## trigonal GaGe2SbTe5 (P3m1), neutral Te vacancy (next to 3 Ga and 3 Ge), supercell of 36 atoms
rev-vdW-DF2 results
average outward breathing displacement of the defect's nearest neighbours: 0.119 Å
maximum host-atom displacement: 0.169 Å

## rhombohedral ordered Ba0.5Ca0.5F2(11-20) slab (R-3m), 4.1 Å thick film
PBE0@PBE results
computed energy gap: 8.45 eV

## monoclinic GeN2OSi(010) slab (Cc), 11.2 Å thick film
PBE+D3(BJ) results
electron affinity χ: 4.18 eV

## monoclinic ordered In0.5Al0.5As0.5P0.5 (Cm)
r2SCAN+D3(BJ) results
remark: doubtful: it includes the strain energy of another functional's geometry
formation enthalpy: -0.50 eV atom⁻¹

## cubic MnSe2(001) slab (Pa-3), 11.6 Å thick film
r2SCAN meta-GGA results
remark: not the ground state
computed energy gap: 0.00 eV

## rock-salt KCl (Fm-3m), Se substituting for Cl, 1 in 16
DFT-LDA results
total magnetic moment per cell: 1 μB
largest local spin magnetic moment μ_spin: 0.851 μB

## Sr5Sb2PO12 (P-1)
DFT-LDA results
computed energy gap: 0.00 eV

## HfSiC2 (R3m), Ga substituting for Si, 1 in 7
PET-OMAD-S (machine-learned potential) results
substitution energy: 1.32 eV

## gamma-F2Sn (P41212), substitutional In on the Sn site, 1 out of 8
SevenNet-0 (machine-learned potential) results
substitution energy: 0.55 eV

## CdZn4Se5 (I-4m2)
PET-OMat-S+D3(BJ) (machine-learned potential) results
volume: 23.8 Å³/atom

## monoclinic C5Mo6(110) slab (C2/m), 8.8 Å thick film
DFT (PBEsol) results
vacuum work function: 4.13 eV

## TaNbCo3Cu3 (P-6m2)
TPSS results
DOS within ~0.4 eV of EF: 0.761 states/eV per atom